DFT-r2SCAN run on ordered Ge₁.₅Si₂.₅C₃ (space group P1), substitutional nitrogen impurity at the carbon site (site 6 of 6), on 1 of 12 sublattice sites finished: cell parameter a = 3.166 Å, b lattice parameter = 5.687 Å, unit cell dimension c = 10.08 Å, average of the 4 shortest interatomic distances from the doping site = 2.016 Å, relative variation of the volume per atom = -0.028 %
DFT (LDA) run on Ga₄NAs₃ (space group Amm2) finished: density of states within about 0.4 eV of the Fermi energy = 0.140 states/eV per atom
DFT-HSE06 run on AuPd₈Fe₂ (space group C2/m) finished: theoretical bandgap = 0.0 eV
DFT-r2SCAN run on CuRuMo₂ (space group P4mm) finished: density of states within about 0.2 eV of the Fermi energy = 0.945 states/eV per atom, avg. Fermi velocity v_F = 2.698 10⁵ m/s